First-principles data

At the DFT-PBE level, a neutral tin monovacancy (site 1 of 2) in HfSn2GeO8 (Pm) (24-atom cell, from the pure elements) (remark: doubtful) shows an energy of formation of 11.2 eV.
At the MS2 level, a neutral antimony monovacancy in a sheet of Sb2Se2Te (35-atom cell, from the pure elements) (remark: doubtful: it includes the strain energy of another functional's geometry) shows an energy of formation of 1.5 eV.
According to SevenNet-l3i5 (machine-learned potential), a neutral Hf vacancy (site 1 of 2) in Hf3ZrO8 (Pmm2) (24-atom cell, from the pure elements) has an energy of formation of 16.0 eV.
According to DFT-PBE, a neutral silicon monovacancy (site 2 of 2) in GeSi5N8 (I-4) (28-atom cell, from the pure elements) has an energy of formation of 10.1 eV.
At the PBE+D3(BJ) level, a neutral sulfur monovacancy (next to 1 Sn and 2 Zr) in ZrSn3S3Se5 (Pm) (24-atom cell, from the pure elements) shows an energy of formation of 2.1 eV.
According to DFT-r2SCAN, a neutral La vacancy in LaIr3Ge2 (P6/mmm) (36-atom cell, from the pure elements) has an energy of formation of 4.6 eV.
At the DFT-PBEsol level, a neutral Fe vacancy (site 1 of 2) in LuScFe4O8 (C2/m) (28-atom cell, from the pure elements) (remark: not the ground state; doubtful) shows an energy of formation of 0.8 eV.
At the DFT-PBEsol level, a neutral indium monovacancy in InGaZnO4 (R3m) (28-atom cell, from the pure elements) shows an energy of formation of 8.7 eV.